Computed values

* CsNdS2 in R-3m: r²SCAN0 mean atomic volume 31.1 Å³/atom
* Hf3TiSe5Te3 in P3m1: BEEF-vdW mean atomic volume 28.4 Å³/atom
* PtAu4 in I4/m, biaxially strained by +1.5% in the (100) plane: DFT-LDA mean atomic volume 16.3 Å³/atom
* TaRuNiCu in Pmmm, biaxially strained by -1.6% in the (001) plane: HSE06 hybrid DFT mean atomic volume 12.9 Å³/atom
* Sr2AlBiO6 in I4/m: r2SCAN meta-GGA mean atomic volume 12.5 Å³/atom
* BaFeZnF6 in P312: MACE-MPA-0 (machine-learned potential) mean atomic volume 16.5 Å³/atom
* Pd8TeS in P-4, -2.4% biaxial strain in the (001) plane: DFT (PBEsol) mean atomic volume 15.4 Å³/atom
* In2Te in Cmcm, +2% biaxial strain in the (100) plane: r²SCAN+SOC mean atomic volume 31.5 Å³/atom
* Sr2TeI2 in P-3m1: vdW-DF2 mean atomic volume 45.5 Å³/atom
* PbSi5 in C2/m, biaxially strained by +2.4% in the (001) plane: PET-OMAD-S (machine-learned potential) mean atomic volume 23.5 Å³/atom
* HgBe3STe3 in Amm2: DFT (PBEsol) mean atomic volume 22.7 Å³/atom
* RbAu3Si in R3m, biaxially strained by +1% in the (11-20) plane: HISS mean atomic volume 23.7 Å³/atom
* RuGe in R-3m: PET-OMAD-S (machine-learned potential) mean atomic volume 15.9 Å³/atom
* Ti2Pt2GeC in R3m: r2SCAN meta-GGA mean atomic volume 16.0 Å³/atom
* In2AlGaAs2Sb2 in Pm: SG4 mean atomic volume 28.2 Å³/atom
* CrIr in Pmma: DFT (PBEsol) mean atomic volume 12.7 Å³/atom